Simulation summary

[one-shot HSE06 on r2SCAN+rVV10 orbitals and geometries] free-standing (101) slab of polar orthorhombic (Pca21) ZrO2 with 8 cation layers, polar axis c, with 2 × (OH⁻ added on the positive face and H⁺ added on the negative face) per 37 Å² cell (remark: not checked against measurements; it may have no barrier to the lower form; sensitive to the arrangement of H; only metastable; the k-mesh can miss a band edge): electron affinity (from the bulk band edge, polarization's positive face) = 0.82 eV, electron affinity (from the bulk band edge, polarization's negative face) = 0.58 eV
[HSE06 on r2SCAN+rVV10 geometries] free-standing HfO2 slab (parent phase: tetragonal P42/nmc, orientation: (110), cation layers: 6), indexed on a 3.6 × 3.6 × 5.2 Å cell, at +3% biaxial strain, bare, held to its symmetry (remark: not checked against measurements; keeps its phase only while its symmetry is held; the k-mesh can miss a band edge): electron affinity (from the bulk band edge, mean of both faces) = 2.55 eV
[r2SCAN+rVV10] vacuum-separated Hf0.5Zr0.5O2 (100) slab containing 6 cation layers and constructed from the monoclinic structure (space group P21/c), Hf and Zr in alternate planes, with 1 × (3 O replaced by 2 N) on each face per 27 Å² cell (remark: not checked against measurements; the k-mesh can miss a band edge): electron affinity (from the bulk band edge, mean of both faces) = 1.68 eV